Calculated properties

With r²SCAN+DMFT at 600 K with a fixed double counting, paramagnetic, we obtain for cubic C8TaTi7 (Fm-3m, No. 225) a charge gap of the paramagnetic DMFT solution of 0.0 eV, a m*/m_band (DMFT) of 1.05, a Sommerfeld coefficient γ per formula unit from DMFT of 6.3 mJ/(mol K²), a largest equal-time local moment ⟨m_z²⟩^(1/2) from dynamical mean-field theory (DMFT) of 1.48 μB and a maximum single-axis long-lived local moment of the paramagnetic phase from DMFT of 0.05 μB.
Calculations on cubic Co2FeHf3N (Fd-3m, No. 227) (j: 1.05, double counting: fixed, kelvin: 600) with r²SCAN+DMFT at 600 K with J = 1.05 eV and a fixed double counting, paramagnetic yield a charge gap of the paramagnetic DMFT solution of 0.0 eV and a largest equal-time local moment ⟨m_z²⟩^(1/2) from dynamical mean-field theory (DMFT) of 2.34 μB.
Calculations on tetragonal N4Sr2TiV (P4/nmm, No. 129) (double counting: fixed, bands: r2scan, kelvin: 600) with r²SCAN+DMFT at 600 K with a fixed double counting, paramagnetic yield a charge gap of the paramagnetic DMFT solution of 0.0 eV and a maximum single-axis long-lived local moment of the paramagnetic phase from DMFT of 0.88 μB.
With r²SCAN+DMFT at 600 K with a fixed double counting, paramagnetic, we obtain for Nb6Mn6BeGe5 (P-62m) (double counting: fixed, bands: r2scan, kelvin: 600) a charge gap of the paramagnetic DMFT solution of 0.0 eV, a maximum single-axis long-lived local moment of the paramagnetic phase from DMFT of 0.85 μB and a largest equal-time local moment ⟨m_z²⟩^(1/2) from dynamical mean-field theory (DMFT) of 2.21 μB.